According to r2SCAN+rVV10//rev-vdW-DF2, Al(Me-amd)(CH3) adsorbed on Ni(111) (Me-amd: N,N'-dimethylacetamidinate) (remark: the same calculation in rev-vdW-DF2 missed its lab check) has a formation energy (against Al(s), CH4(g), NH3(g) and H2(g)) of 2.51 eV.
According to r2SCAN+rVV10//rev-vdW-DF2, RuCp(CO) adsorbed on Ru(10-11) (remark: the same calculation in rev-vdW-DF2 missed its lab check) has a formation energy (against Ru(s), CH4(g), H2O(g) and H2(g)) of 5.45 eV.
At the RPBE//rev-vdW-DF2 level, Al(C2H5)3Br on Al-terminated γ-TiAl(110) (remark: the same calculation in rev-vdW-DF2 missed its lab check) shows a formation energy (against Al(s), HBr(g), CH4(g) and H2(g)) of 3.70 eV.
At the r2SCAN+rVV10//rev-vdW-DF2 level, atomic Si adsorbed on Ni/Si-terminated NiSi(111) (remark: the same calculation in rev-vdW-DF2 missed its lab check) shows a formation energy (against SiH4(g) and H2(g)) of -0.79 eV.